First-principles data

GdCrO3 (space group Pnma); r2SCAN meta-GGA; band strength A of the most intense infrared absorption: 725 km/mol per formula unit; total IR intensity per unit volume: 83.39 km/mol per Å³; relative contribution of the strongest band to the total infrared intensity: 16 %; highest Γ-point phonon frequency without LO–TO splitting: 704 cm-1